Simulation summary

Task: estimate the r2SCAN on HSE06 geometries result for Si_Hf in ferroelectric orthorhombic hafnia (charge -1, spin 1/2, about C1 symmetry, nucleus: Hf with 7 O at 2.10 to 2.25 Å, 3.28 Å from the atom with the most spin) (remark: the electron may be partly the host's own; the isotropic part lacks core polarization).
Answer: isotropic ¹⁷⁷Hf hyperfine coupling a 10.4 MHz and axial ¹⁷⁷Hf hyperfine coupling b (A∥ = a + 2b) 0.73 MHz